1. TaNb3C4 in Cmmm: DFT-r2SCAN bulk resistivity times mean free path along the axis where the product is largest 8.76 ×10⁻¹⁶ Ω m²
2. Cr2Ni6Rh in Fmmm: DFT-r2SCAN bulk resistivity times mean free path along the axis where the product is largest 13.7 ×10⁻¹⁶ Ω m², current spin polarisation P 10 %